Computed values

vdW-DF-cx run on BrGaS in #59 finished: orientationally averaged effective hole mass (harmonic average) = 0.694 m0
mBJ run on PPbTe3 in #14 finished: orientationally averaged effective hole mass (harmonic average) = 0.443 m0
PBEsol run on ordered Ge2.5Si0.5N4 in #82, biaxially strained by -1.2% in the (001) plane (remark: doubtful) finished: orientationally averaged effective hole mass (harmonic average) = 1.415 m0
r²SCAN run on Hf2O8SiZr in #119 finished: orientationally averaged effective hole mass (harmonic average) = 2.742 m0
PBE run on B1 CaS, biaxially strained by -0.75% in the (001) plane finished: orientationally averaged effective hole mass (harmonic average) = 0.500 m0, energy difference ΔE with respect to the unstrained lattice = 1.267 meV/atom, half-trace of the in-plane stress tensor (compression negative) = -1.094 GPa
MS2 run on ordered Ga0.5Al0.5As in #156 finished: orientationally averaged effective hole mass (harmonic average) = 0.191 m0
r²SCAN run on NbO4Sc in #115, at the lattice parameters of AlNbO4 finished: orientationally averaged effective hole mass (harmonic average) = 1.152 m0
GFN1-xTB (tight binding) run on C7GeSi6 in #160, uniaxial strain ε = +0.5% along [11-20] finished: orientationally averaged effective hole mass (harmonic average) = 0.918 m0
WC run on ordered Si0.75Ge0.25O2 in #5, [010], [001] shear strain component = +2.25% finished: orientationally averaged effective hole mass (harmonic average) = 2.405 m0
GLLB-SC run on Ge3Si3N8 in Imm2, +2% biaxial strain in the (001) plane, other dimensions held finished: orientationally averaged effective hole mass (harmonic average) = 0.918 m0
PBE run on InO7ScSi2 in #5, [010], [001] shear strain component = +1.5% finished: orientationally averaged effective hole mass (harmonic average) = 2.507 m0
vdW-DF2 run on double perovskite La2MgO6Ti, pressurized to 12 GPa finished: orientationally averaged effective hole mass (harmonic average) = 1.166 m0